Calculations on an O atom (neighbours Ga at 1.83 Å (which has 4 O), Zn at 1.87 Å (3 O), In at 2.16 Å (4 O); 2.63 Å from the defect) at an O vacancy holding two H (charge +1; as H2; the missing O was bonded to 1 In, 1 Ga and 1 Zn; nearest metals In at 2.1 Å, Zn at 2.4 Å, Zn at 2.9 Å, Ga at 3.0 Å and Ga at 3.2 Å) in amorphous InGaZnO4 (cooled at 3 K/ps) with LAK on r2SCAN geometries (remark: a learned potential made the glass; it may ionize in a larger cell; this form is never the stable one in HSE06) yield a local s spin magnetization inside the PAW sphere of 0.010 electrons and an α minus β p-electron population in the atom's PAW sphere of 0.040 electrons.